DFT results

- NbReTe (F-43m): r2SCAN meta-GGA G-modulus 68 GPa, E 183 GPa
- LaScO3 (Imma): r2SCAN meta-GGA G-modulus 82 GPa, E 212 GPa
- Nb3MoO8 (Cm): r2SCAN+U G-modulus 47 GPa, E 130 GPa
- PaRhSn (P6̄2m, no. 189): r2SCAN meta-GGA G-modulus 48 GPa, E 127 GPa
- Ca₃YB₈O₁₅N (P6₃, no. 173): r2SCAN meta-GGA G-modulus 96 GPa, E 243 GPa
- Nd₂BeO₄ (Pna2₁, no. 33): r2SCAN meta-GGA G-modulus 69 GPa, E 176 GPa
- Rh₈Zn₃Si₅ (R3, no. 146): r2SCAN meta-GGA G-modulus 64 GPa, E 173 GPa
- HfTi₃Ir₄GeSb₃ (P4̄3m, no. 215): r2SCAN meta-GGA G-modulus 56 GPa, E 151 GPa
- SnSb₄ (R3̄m, no. 166): r2SCAN+rVV10 G-modulus 30 GPa, E 77 GPa
- Mg2Si (Fm-3m): r2SCAN meta-GGA G-modulus 51 GPa, E 119 GPa; vs measured: shear modulus = 47.6 GPa (Voigt average from measured stiffnesses), Young's modulus = 120 GPa (antifluorite)
- LaMoO4 (C2/c): r2SCAN+U G-modulus 55 GPa, E 144 GPa
- BeGeN₂ (P4̄2c, no. 112): r2SCAN meta-GGA G-modulus 156 GPa, E 377 GPa
- Li4RhH4 (I4/m): r2SCAN meta-GGA G-modulus 29 GPa, E 71 GPa
- Os₁₅PdSi₁₆ (R3, no. 146): r2SCAN meta-GGA G-modulus 73 GPa, E 195 GPa
- PrRu4P12 (Im-3): r2SCAN meta-GGA G-modulus 111 GPa, E 275 GPa
- Rb₃Y₂ScSe₆ (C2/m, no. 12): r2SCAN meta-GGA G-modulus 25 GPa, E 63 GPa
- BaZnGa (P-6m2): r2SCAN meta-GGA G-modulus 14 GPa, E 38 GPa
- Y₂O₂Te (C2/c, no. 15): r2SCAN meta-GGA G-modulus 32 GPa, E 82 GPa
- Ba3P2 (I-42d): r2SCAN+rVV10 G-modulus 19 GPa, E 46 GPa
- LiCa2In (Fm-3m): r2SCAN meta-GGA G-modulus 20 GPa, E 50 GPa
- BeWO(PO₄)₂ (P2/c, no. 13): r2SCAN meta-GGA G-modulus 41 GPa, E 92 GPa
- ordered PbTe₀.₅Se₀.₅ (R3̄m, no. 166): r2SCAN+rVV10 G-modulus 29 GPa, E 72 GPa
- MgInAlGeAs4 (I-4): r2SCAN meta-GGA G-modulus 33 GPa, E 84 GPa
- ordered ZnSb₁.₅As₀.₅ (P4₁, no. 76): r2SCAN meta-GGA G-modulus 26 GPa, E 66 GPa